Crystal & Symmetry & Functional & Result \\
\hline
Pu$_{3}$PaCs$_{3}$Se$_{8}$ & No. 166 & r2SCAN+rVV10 & electron DOS mass m$_{de}$ 16 m0; N$_{C}$ (300 K) 1.6e+21 cm^-3; gap to the next-higher conduction band in the same spin channel 0.01 eV; energy separation to the opposite-spin conduction band minimum 0.78 eV; valence band DOS mass 7.9 m0; N$_{V}$ (300 K) 5.5e+20 cm^-3 \\
Cs2SnF4 & Cmcm & DFT-r2SCAN & electron DOS mass m$_{de}$ 1.6 m0; N$_{C}$ (300 K) 5.1e+19 cm^-3; energy offset of the second conduction band from the first 1.60 eV; effective mass (holes) 1.0 m0; valence band DOS mass 5.3 m0; N$_{V}$ (300 K) 3e+20 cm^-3 \\
In$_{2}$PbBr$_{4}$ & No. 12 & r2SCAN+rVV10 & electron DOS mass m$_{de}$ 0.25 m0; N$_{C}$ (300 K) 3.2e+18 cm^-3; energy offset of the second conduction band from the first 1.41 eV; effective mass (holes) 0.31 m0; valence band DOS mass 0.32 m0; N$_{V}$ (300 K) 4.5e+18 cm^-3 \\
TiFrI$_{3}$ & No. 12 & r2SCAN+U+rVV10 & electron DOS mass m$_{de}$ 9.5 m0; N$_{C}$ (300 K) 7.3e+20 cm^-3; gap to the next-higher conduction band in the same spin channel 0.00 eV; effective mass (holes) 8.0 m0; valence band DOS mass 7.1 m0; N$_{V}$ (300 K) 4.7e+20 cm^-3 \\